1. SiHMe3 adsorbed on hydroxylated monoclinic HfO2(-111), with 2.3 terminal OH and 2.3 bridging OH per nm², coverage 0.76 per nm², intact: r2SCAN+rVV10 distortion energy of the surface on adsorption 0.08 eV, molecular deformation energy on adsorption 0.07 eV, interaction energy of adsorbate and substrate frozen in their adsorbed geometries -0.95 eV, dispersion component of the adsorption energy from the nonlocal correlation functional -0.37 eV
2. MeSH adsorbed on dried amorphous SiO2, with strained, exposed Si and 1.4 free OH per nm², coverage 0.69 per nm², intact: r2SCAN+rVV10 (remark: one small patch, and a learned potential made the glass; the surface is metastable, as it has a lower form) distortion energy of the surface on adsorption 0.75 eV, molecular deformation energy on adsorption 0.01 eV, interaction energy of adsorbate and substrate frozen in their adsorbed geometries -1.74 eV, dispersion component of the adsorption energy from the nonlocal correlation functional -0.20 eV, ZPE change on adsorption 0.08 eV, largest harmonic wavenumber of the adsorbed species 3171 cm⁻¹